Computed values

compound & space group & case & theory & remark & result & measured \\
\hline
Au$_6$Pt$_5$ & Immm & - & SG4 & - & density of states within about 0.4 eV of the Fermi level 0.831 states/eV per atom & - \\
Al$_8$Te$_3$Se & Amm2 & - & r²SCAN & doubtful: it relaxed to a cell whose proportions differ from the given one's by over 8% & density of states within about 0.4 eV of the Fermi level 0.286 states/eV per atom & - \\
SnPt$_4$S$_7$Se$_3$ & P3m1 & at 6 GPa & HSE06+D3(BJ) & - & density of states within about 0.4 eV of the Fermi level 0.070 states/eV per atom & - \\
Co$_4$Au & I4/m & no spin & LDA & - & density of states within about 0.4 eV of the Fermi level 2.283 states/eV per atom; energy relative to the ferromagnetic start 184.6 meV per Co atom & - \\
theta-Al$_2$Cu & I4/mcm & - & OFR2 & - & density of states within about 0.4 eV of the Fermi level 0.336 states/eV per atom & - \\
TiAlB4 & P6/mmm & -1.5% biaxial strain in the (11-20) plane & rMS-RPBEl & - & density of states within about 0.4 eV of the Fermi level 0.192 states/eV per atom & - \\
Ca$_3$Cu$_3$Ga$_6$Sn$_2$Si & C2 & at 9 GPa & r²SCAN & - & density of states within about 0.4 eV of the Fermi level 0.201 states/eV per atom & - \\
CoAuCuIn$_3$ & P$\bar{3}$m1 & - & SG4 & - & density of states within about 0.4 eV of the Fermi level 0.624 states/eV per atom & - \\
C2H4Sb4 & P21/c & -1% biaxial strain in the (010) plane & r2SCAN+D3(BJ) & - & density of states within about 0.4 eV of the Fermi level 0.140 states/eV per atom; energy relative to the unstrained cell 0.682 meV/atom; mean in-plane stress, positive in tension -0.632 GPa & - \\
Cu2ZnGaTe4 & Ama2 & - & GGA-PBEsol & - & density of states within about 0.4 eV of the Fermi level 0.320 states/eV per atom; shear modulus (Hill average) 20.56 GPa; Young's modulus (Hill average) 55.03 GPa; highest zone-centre vibration of the computed cell 211.0 cm⁻¹; energy relative to the I-42m order 6.258 meV/atom; Poisson's ratio (Hill average) 0.338 & - \\
MnB$_2$ & P6/mmm & - & GGA-PBEsol & - & density of states within about 0.4 eV of the Fermi level 0.272 states/eV per atom; largest spin moment on one atom 2.172 μB; magnetocrystalline anisotropy (positive for an easy axis) -0.023 meV/atom; magnetocrystalline anisotropy per volume (positive for an easy axis) -0.500 MJ/m³; orbital moment of the most magnetic element 0.007 μB & ordered moment = 2.6 μB (for Mn, 77 K) \\
Re4S5Se2Te & P3m1 & - & TASK & - & density of states within about 0.4 eV of the Fermi level 0.729 states/eV per atom & - \\
TiMo$_2$ & P6$_3$/mmc & - & r2SCAN+rVV10 & - & density of states within about 0.4 eV of the Fermi level 0.686 states/eV per atom & - \\
Sc$_3$CoAg$_2$ & Cmmm & +2.4% biaxial strain in the (001) plane, other dimensions held & r²SCAN & - & density of states within about 0.4 eV of the Fermi level 0.750 states/eV per atom; mean in-plane stress, positive in tension 4.695 GPa & - \\
Sb$_3$InTe$_6$ & R$\bar{3}$m & R-3m order with 17% unlike pairs & rev-vdW-DF2 & - & density of states within about 0.4 eV of the Fermi level 0.227 states/eV per atom; energy relative to the R3m order 1.642 meV/atom & - \\
LaCuSb2O7Cl & P4/mmm & at 12 GPa & PBEsol+SOC & doubtful: the average over energy may be far from the value at the Fermi level itself, and can even change the other way & density of states within about 0.4 eV of the Fermi level 0.295 states/eV per atom & - \\
Ca$_8$Mg$_5$Zn & Cmmm & - & LDA & - & density of states within about 0.4 eV of the Fermi level 0.797 states/eV per atom & - \\
Sn3Pt2Te10 & P-3m1 & - & HSE06+D3(BJ) & - & density of states within about 0.4 eV of the Fermi level 0.259 states/eV per atom & - \\
BaNb$_5$O$_8$ & P4/m & -0.75% biaxial strain in the (001) plane & r²SCAN & - & density of states within about 0.4 eV of the Fermi level 0.163 states/eV per atom; energy relative to the unstrained cell 1.864 meV/atom; mean in-plane stress, positive in tension -3.224 GPa & - \\
IrCo$_2$PdGa$_4$ & C2/m & C2/m order & HSEsol & - & density of states within about 0.4 eV of the Fermi level 0.261 states/eV per atom; spin polarisation near the Fermi level -3.04 %; largest spin moment on one atom 1.649 μB & - \\
MoReSe4 & P21/m & - & LDA & - & density of states within about 0.4 eV of the Fermi level 0.348 states/eV per atom & - \\
Lu$_6$Se$_5$ & C2/m & - & GGA-PBEsol & - & density of states within about 0.4 eV of the Fermi level 0.522 states/eV per atom & - \\
Sc3PTe2 & C2/c & - & GGA-PBEsol & - & density of states within about 0.4 eV of the Fermi level 0.508 states/eV per atom & - \\
Ba$_6$Zn$_2$HgIn$_3$ & Immm & +6.75% shear strain between [010] and [100] & WC & - & density of states within about 0.4 eV of the Fermi level 0.767 states/eV per atom & - \\